DFT results

Formula & Space group & Functional & Result \\
\hline
LiSbTe$_2$ & P$\bar{3}$m1 & HSE06@PBE & calculated band gap 0.96 eV \\
W$_2$TiIrO$_8$ & Cmm2 & r²SCAN & E$_f$ -2.09 eV/atom \\